Simulation summary

Calculations on Cl substituting for S (site 4 of 7) in NbW3S7Se (Cm) (1 in 14) with rVV10 yield a density of states within about 0.4 eV of the Fermi level of 0.201 states/eV per atom.
Calculations on the neutral Au vacancy in NbMnAu2 (No. 123) (32-atom host supercell) with r2SCAN yield a density of states within about 0.4 eV of the Fermi level of 0.582 states/eV per atom, a net spin moment of the cell of 0.000 μB and a largest spin moment on one atom of 4.101 μB.